Calculated properties

| Compound | Symmetry | Case | Method | Remark | Result |
|---|---|---|---|---|---|
| orthorhombic lead cadmium selenide Pb₃CdSe₄ | No. 38 | - | TASK | - | median optical transition energy E_med 3.979 eV |
| tetragonal lanthanum manganese ruthenium arsenide La₂MnRu₃As₄ | No. 115 | - | SevenNet-0 (machine-learned potential) | without LO-TO splitting | top zone-centre optical mode 198 cm-1 |
| cubic CaTiIrGa intermetallic | No. 216 | - | LDA | - | hole eff. mass (directional harmonic avg.) 0.958 m_e |
| rhombohedral Sc₂Ru₃Co intermetallic | No. 166 | uniaxial strain ε = -1% along [0001] | r²SCAN | - | density of states N(E) averaged over approximately E_F ± 0.2 eV 0.733 states/eV per atom; spin polarization P close to the Fermi level -24.18 %; maximum site-projected spin moment 1.453 Bohr magnetons; orbital moment of the most magnetic element 0.083 Bohr magnetons; strain energy E_s 1.244 meV atom⁻¹; uniaxial stress σ (positive in tension) -2.412 GPa |